Computed values

tetragonal Fe6Co (001) surface in I4/mmm, no. 139, 9.8 Å film by PBEsol+SOC => surface energy σ 2.93 J/m^2
monoclinic PtPd3Se8 in C2/m, no. 12, Pt_i^0, 36-atom cell by rVV10 => near-Fermi-level density of states (DOS, window half-width ≈ 0.4 eV) 0.412 states/eV per atom
monoclinic FeCoPt4Ni3 in Cm, no. 8 by EAM (force field) => Voigt–Reuss–Hill shear modulus 54.34 GPa, Hill Young's modulus EH 150.0 GPa, frequency of the highest optical mode at Γ in the computed cell 247.3 cm-1, energy relative to the composition-weighted average of Fe2Pt4Ni3 and Co2Pt4Ni3 in their C2/m forms -0.799 meV/atom, Poisson's ratio from the Hill-averaged bulk and shear moduli 0.380, longitudinal wave speed cL in a polycrystal 4.204 km s⁻¹
V6PtIn in Pm-3 by mBEEF => near-Fermi-level density of states (DOS, window half-width ≈ 0.4 eV) 1.151 states/eV per atom
Ta3WS7Se in Cm, neutral S interstitial, 36-atom cell, from the pure elements by HSE06 (remark: doubtful: it includes the strain energy of another functional's geometry) => formation energy 2.02 eV
monoclinic Pb3Se4 in C2/m, no. 12 by LDA => theoretical band gap 0.00 eV
trigonal RbTlZn2Sb2 (11-20) surface in P-3m1, no. 164, 9.0 Å film by r2SCAN => surface energy σ 0.42 J/m^2
cubic MnAl in Pm-3m, no. 221, Pt_Mn, 25% Pt by PBEsol => near-Fermi-level density of states (DOS, window half-width ≈ 0.4 eV) 0.756 states/eV per atom, spin polarisation near the Fermi level -63.93 %, M_tot per cell 4.591 μ_B, maximum local spin moment 1.592 μ_B